Crystal, Space group, Functional, Volumetric mass density [g/cm3], Decomposition energy (negative if stable) [meV/atom], Cohesive energy [eV atom⁻¹], D(E_F) [per eV per atom]
rhombohedral CoIr2Pd2, R-3m, r2SCAN, 15.63, 29, 5.42, 0.85